Compound  Space group  Theory  Result
Hf₄Co₂Al₅  P2/m, no. 10  DFT-r2SCAN  average Bader charge of Hf 1.23 e; average Bader charge of Co -1.83 e; average Bader charge of Al -0.25 e
CuZn₂WO₆  P2₁/c, no. 14  r²SCAN+U  average Bader charge of Cu 1.27 e; average Bader charge of Zn 1.39 e; average Bader charge of W 3.22 e; average Bader charge of O -1.21 e
CaLaAgF₆  P3, no. 143  DFT-r2SCAN  average Bader charge of Ag 0.78 e; average Bader charge of Ca 1.71 e; average Bader charge of La 2.35 e; average Bader charge of F -0.81 e
C₁₃H₁₄N₂O₆S  P1̄, no. 2  r²SCAN+rVV10  average Bader charge of C 0.20 e; average Bader charge of H 0.32 e; average Bader charge of O -1.34 e; average Bader charge of N -1.21 e; average Bader charge of S 3.37 e
Ti₄AuC₃  P6₃/mmc, no. 194  DFT-r2SCAN  average Bader charge of Ti 1.70 e; average Bader charge of Au -1.10 e; average Bader charge of C -1.90 e
TlVCl3  P63/mmc  r²SCAN+U+rVV10  average Bader charge of Tl 0.81 e; average Bader charge of V 1.41 e; average Bader charge of Cl -0.74 e
Co₅NiAl₆  Cmmm, no. 65  DFT-r2SCAN  average Bader charge of Co -2.02 e; average Bader charge of Ni -1.83 e; average Bader charge of Al 1.99 e
K₂CdHfS₄  P2/m, no. 10  DFT-r2SCAN  average Bader charge of K 0.81 e; average Bader charge of Cd 1.02 e; average Bader charge of Hf 2.30 e; average Bader charge of S -1.23 e
CsHI₆  P1̄, no. 2  r²SCAN+rVV10  average Bader charge of Cs 0.83 e; average Bader charge of H 0.11 e; average Bader charge of I -0.16 e
Cs4Au2Te  I-42d  DFT-r2SCAN  average Bader charge of Cs 0.76 e; average Bader charge of Au -0.81 e; average Bader charge of Te -1.41 e
Mg₂Au₂Al₃  C2/m, no. 12  DFT-r2SCAN  average Bader charge of Mg 1.59 e; average Bader charge of Au -3.30 e; average Bader charge of Al 1.14 e
SrIrAs2  Cmcm  DFT-r2SCAN  average Bader charge of Sr 1.43 e; average Bader charge of Ir -0.68 e; average Bader charge of As -0.37 e